formula & symmetry & system & theory & surface energy [J/m²] \\
\hline
(11-20)-oriented cadmium metastannate surface & R3c, No. 161 & film thickness 5.5 Å & MACE-MPA-0 (machine-learned potential) & 0.90 \\